compound, space group, functional, remark, magnetization M [μB per atom]
CaRh3Ge7, R-3c, r²SCAN+rVV10, -, 0.0
chromium nickel arsenide (CrNiAs2), P-3m1, r²SCAN, -, 0.0
cesium terbium telluride (CsTbTe4), P4/nbm, HSE06, 4f moments left out, 0.0
MgPt2Zn4, P42/mnm, r²SCAN, -, 0.0
Hf4BN3, R-3m, r²SCAN, -, 0.0
Ti2Cr2C3, C2/m, r²SCAN, -, 0.0
intermetallic Ca2MnIr3, R-3m, r²SCAN, -, 0.0
Cu2CdSiSeS3, Cm, r²SCANh, -, 0.0